Computed values

With r2SCAN+rVV10, we obtain for the reaction O(surface) + 2 HF(g) → 2 F(surface) + H2O(g) on fluorinated monoclinic HfO2(001), with 7.6 bridging F per nm², after replacing 1.9 O per nm² by 2 F each (1.05 nm² cell) (remark: not checked against measurements; a rebuilt layer, which a real surface needn't reach; the starting surface has a lower form) a mean energy of reaction for building up this coverage from zero of -1.97 eV and an average reaction energy from 0.9 per nm² to this coverage of -1.91 eV.